[DFT-r2SCAN] Ru2NaO4 (space group Pnma, no. 62): maximum local moment m_max = 0.80 μ_B, saturation magnetisation μ_0M_s = 0.00 T, magnitude of the spin polarisation P at the Fermi energy = 0.0 %, energy advantage of parallel spin alignment over the best alternative arrangement = -10 meV per magnetic atom
[DFT-r2SCAN] RbNa2CoO2 (space group I4/mmm): maximum local moment m_max = 1.67 μ_B, saturation magnetisation μ_0M_s = 0.00 T, energy advantage of parallel spin alignment over the best alternative arrangement = -5 meV per magnetic atom
[DFT-r2SCAN] Pd3Gd6Sr (space group P63mc, no. 186): maximum local moment m_max = 7.37 μ_B, saturation magnetisation μ_0M_s = 1.96 T, magnitude of the spin polarisation P at the Fermi energy = 39 %, energy advantage of parallel spin alignment over the best alternative arrangement = 22 meV per magnetic atom
[r2SCAN+rVV10] CoMnO3 (space group R-3): maximum local moment m_max = 2.46 μ_B, saturation magnetisation μ_0M_s = 0.00 T, energy advantage of parallel spin alignment over the best alternative arrangement = -115 meV per magnetic atom [experiment: saturation magnetisation 0.161 T (ilmenite, 298 K)]
[DFT-r2SCAN] RuCoCeAs2 (space group Cmme, no. 67): maximum local moment m_max = 1.30 μ_B, saturation magnetisation μ_0M_s = 0.00 T, magnitude of the spin polarisation P at the Fermi energy = 0.0 %, energy advantage of parallel spin alignment over the best alternative arrangement = -25 meV per magnetic atom
[DFT-r2SCAN] Au3EuRb (space group Imm2, no. 44): maximum local moment m_max = 6.93 μ_B, saturation magnetisation μ_0M_s = 0.63 T, magnitude of the spin polarisation P at the Fermi energy = 28 %, energy advantage of parallel spin alignment over the best alternative arrangement = 11 meV per magnetic atom
[PBE0] MnCl (space group R-3m, no. 166): maximum local moment m_max = 4.39 μ_B, saturation magnetisation μ_0M_s = 0.00 T, energy advantage of parallel spin alignment over the best alternative arrangement = -331 meV per magnetic atom
[DFT-r2SCAN] Co7Li (space group Im-3m, no. 229): maximum local moment m_max = 2.06 μ_B, saturation magnetisation μ_0M_s = 1.73 T, magnitude of the spin polarisation P at the Fermi energy = 59 %, energy advantage of parallel spin alignment over the best alternative arrangement = 186 meV per magnetic atom
[DFT-r2SCAN] Ni3CoSc2Si4 (space group P-4m2, no. 115): maximum local moment m_max = 0.89 μ_B, saturation magnetisation μ_0M_s = 0.10 T, magnitude of the spin polarisation P at the Fermi energy = 5 %, energy advantage of parallel spin alignment over the best alternative arrangement = 11.1 meV per magnetic atom
[r2SCAN+U] VCu4PCl6 (space group F-43m, no. 216): maximum local moment m_max = 2.48 μ_B, saturation magnetisation μ_0M_s = 0.00 T, magnitude of the spin polarisation P at the Fermi energy = 0.0 %, energy advantage of parallel spin alignment over the best alternative arrangement = -19 meV per magnetic atom
[DFT-PBE] VMnBaF6 (space group R3, no. 146): maximum local moment m_max = 4.11 μ_B, saturation magnetisation μ_0M_s = 0.16 T, energy advantage of parallel spin alignment over the best alternative arrangement = -36 meV per magnetic atom
[DFT-r2SCAN] V2FeO6 (space group Pnnm, no. 58): maximum local moment m_max = 3.67 μ_B, saturation magnetisation μ_0M_s = 0.52 T, magnitude of the spin polarisation P at the Fermi energy = 100 %, energy advantage of parallel spin alignment over the best alternative arrangement = 7 meV per magnetic atom
[r2SCAN+U] V2Al3Li5O10 (space group P1, no. 1): maximum local moment m_max = 1.50 μ_B, saturation magnetisation μ_0M_s = 0.00 T, energy advantage of parallel spin alignment over the best alternative arrangement = -1 meV per magnetic atom
[DFT-r2SCAN] cubic spinel Rh2NiO4: maximum local moment m_max = 1.52 μ_B, saturation magnetisation μ_0M_s = 0.00 T, energy advantage of parallel spin alignment over the best alternative arrangement = -7 meV per magnetic atom
[DFT-r2SCAN] Al4Fe8Hf (space group I4/mmm, no. 139): maximum local moment m_max = 2.80 μ_B, saturation magnetisation μ_0M_s = 1.25 T, magnitude of the spin polarisation P at the Fermi energy = 32 %, energy advantage of parallel spin alignment over the best alternative arrangement = 93 meV per magnetic atom
[r2SCAN+U] Pb2FeF6 (space group Cmce): maximum local moment m_max = 3.42 μ_B, saturation magnetisation μ_0M_s = 0.00 T, energy advantage of parallel spin alignment over the best alternative arrangement = -15 meV per magnetic atom
[DFT-r2SCAN] Ga2Au2Eu (space group I4/mmm, no. 139): maximum local moment m_max = 6.83 μ_B, saturation magnetisation μ_0M_s = 0.00 T, magnitude of the spin polarisation P at the Fermi energy = 0.0 %, energy advantage of parallel spin alignment over the best alternative arrangement = -3 meV per magnetic atom
[DFT-r2SCAN] ReCrLa2N6 (space group Fm-3m, no. 225): maximum local moment m_max = 0.62 μ_B, saturation magnetisation μ_0M_s = 0.00 T, magnitude of the spin polarisation P at the Fermi energy = 0.0 %, energy advantage of parallel spin alignment over the best alternative arrangement = -14 meV per magnetic atom
[DFT-r2SCAN] CaMnCoB6 (space group Imm2): maximum local moment m_max = 1.78 μ_B, saturation magnetisation μ_0M_s = 0.00 T, magnitude of the spin polarisation P at the Fermi energy = 0.0 %, energy advantage of parallel spin alignment over the best alternative arrangement = -40 meV per magnetic atom
[DFT-r2SCAN] CuMnP (space group P4/nmm, no. 129): maximum local moment m_max = 3.64 μ_B, saturation magnetisation μ_0M_s = 0.00 T, energy advantage of parallel spin alignment over the best alternative arrangement = -381.3 meV per magnetic atom
[r2SCAN+U] AlNi4O8 (space group P-1, no. 2): maximum local moment m_max = 1.73 μ_B, saturation magnetisation μ_0M_s = 0.27 T, energy advantage of parallel spin alignment over the best alternative arrangement = 3 meV per magnetic atom
[DFT-r2SCAN] GdPdSn (space group Pnma): maximum local moment m_max = 7.12 μ_B, saturation magnetisation μ_0M_s = 0.00 T, magnitude of the spin polarisation P at the Fermi energy = 0.0 %, energy advantage of parallel spin alignment over the best alternative arrangement = -9 meV per magnetic atom
[r2SCAN+U] Ni3Ba2F12 (space group R-3, no. 148) (remark: the magnetic order is undecided): maximum local moment m_max = 1.75 μ_B, saturation magnetisation μ_0M_s = 0.19 T, energy advantage of parallel spin alignment over the best alternative arrangement = 0.0 meV per magnetic atom
[DFT-r2SCAN] NiAg3SeF3 (space group P63, no. 173): maximum local moment m_max = 1.70 μ_B, saturation magnetisation μ_0M_s = 0.18 T, energy advantage of parallel spin alignment over the best alternative arrangement = 0.0 meV per magnetic atom
[DFT-r2SCAN] FeLa2Sb4 (space group P-4m2, no. 115): maximum local moment m_max = 2.84 μ_B, saturation magnetisation μ_0M_s = 0.00 T, magnitude of the spin polarisation P at the Fermi energy = 0.0 %
[DFT-r2SCAN] Mn2ThAs2 (space group I4/mmm, no. 139): maximum local moment m_max = 3.64 μ_B, saturation magnetisation μ_0M_s = 0.00 T, magnitude of the spin polarisation P at the Fermi energy = 0.0 %, energy advantage of parallel spin alignment over the best alternative arrangement = -81 meV per magnetic atom
[r2SCAN+U] Fe5Li9O14 (space group P-1, no. 2): maximum local moment m_max = 3.86 μ_B, saturation magnetisation μ_0M_s = 0.00 T, energy advantage of parallel spin alignment over the best alternative arrangement = -18 meV per magnetic atom
[DFT-r2SCAN] Ti3Mn3MgCuO12 (space group P1, no. 1) (remark: the magnetic order is undecided): maximum local moment m_max = 3.95 μ_B, saturation magnetisation μ_0M_s = 0.34 T, magnitude of the spin polarisation P at the Fermi energy = 100 %, energy advantage of parallel spin alignment over the best alternative arrangement = -23 meV per magnetic atom
[DFT-r2SCAN] VFeH (space group Pmma): maximum local moment m_max = 2.07 μ_B, saturation magnetisation μ_0M_s = 0.00 T, magnitude of the spin polarisation P at the Fermi energy = 0.0 %, energy advantage of parallel spin alignment over the best alternative arrangement = -49 meV per magnetic atom
[r2SCAN+U] AuFeK2F6 (space group I4/mmm, no. 139): maximum local moment m_max = 4.02 μ_B, saturation magnetisation μ_0M_s = 0.00 T, energy advantage of parallel spin alignment over the best alternative arrangement = -17.7 meV per magnetic atom
[r2SCAN+U+rVV10] Fe2CaO4 (space group P21/m, no. 11): maximum local moment m_max = 4.00 μ_B, saturation magnetisation μ_0M_s = 0.00 T, energy advantage of parallel spin alignment over the best alternative arrangement = -2 meV per magnetic atom [experiment: Fe2CaO4 (Pnma): ordered moment 4 μB (for Fe, 4.2 K)]
[r2SCAN+U] CoAgF5 (space group C2/m, no. 12): maximum local moment m_max = 3.05 μ_B, saturation magnetisation μ_0M_s = 0.00 T, energy advantage of parallel spin alignment over the best alternative arrangement = -29 meV per magnetic atom